First-principles data

At the r2SCAN+rVV10 on rev-vdW-DF2 geometries level, an ordered monolayer of the alcohol C10H5F17O (R-OH → RO* + ½ H2, R = 1H,1H,2H,2H-perfluorodecyl) on bare W(110) (2.83 molecules per nm², 1 per cell) (remark: this kind of calculation missed its lab check; such changes were mostly too negative) shows a WF shift vs. uncoated substrate of -0.85 eV.